Calculated properties

r2SCAN+D3(BJ) run on WMo3Se4Te4 (space group Cm), sheet, 3 layers (remark: doubtful) finished: ionization energy = 5.64 eV
HSE06 run on CsPdO₆I (space group P312, No. 149), (112̄0) face, 7.7 Å film finished: ionization energy = 7.11 eV
HSE06 run on UCrO₄ (space group P2₁/c, No. 14), (001) face, 5.3 Å film finished: ionization energy = 5.64 eV
PBEsol run on YScCS (space group P63mc), (11-20) surface, 5.3 Å film finished: ionization energy = 3.50 eV